Computed values

Formula; Symmetry; Case; Theory; Remark; Result
Mn6FeInO2; Fm-3m; -3.6% biaxial strain parallel to (001); r²SCAN; -; magnetic moment per atom 2.42 μB/atom
GdNbO4; I41/a; +1.2% biaxial strain in the (001) plane; PBEsol; -; ε_⊥ (normal to the (001) plane) -0.836 %
A15 trivanadium silicide; Pm-3n; ε_[111] = +1.5%, uniaxial; GW (G0W0 from PBE); -; N(E) within ~0.2 eV of E_F 1.269 states/eV per atom
Ga5N2PAs2; Imm2; -; HSE06; doubtful; calculated E_gap 0.31 eV